Computed values

crystal	case	functional	remark	calculated mean energy of the minority-spin impurity band in the gap (above the valence band edge) [eV]	calculated bottom of the minority-spin impurity band in the gap (above the valence band edge) [eV]	calculated top of the minority-spin impurity band in the gap (above the valence band edge) [eV]	filling of the minority-spin impurity band in the gap [%]	share on Ga of the minority-spin impurity band in the gap [%]	share on Ga's neighbors of the minority-spin impurity band in the gap [%]
diamond (Fd-3m) with Ga on 0.781% of the C sites (1.4×10²¹ cm⁻³)	periodic array of neutral dopants, at the undoped r2SCAN lattice, no spin-orbit coupling	TASK on r²SCAN geometries	not checked against measurements; its carriers are neither clearly free nor bound; the valence band edge is ill-defined	0.21	-0.01	0.53	71	19	27